tetragonal ScSr2VO6 (P4/mmm), under 6 GPa | CHGNet 0.3.0 (machine-learned potential) | volume per atom: 12.3 Å³/atom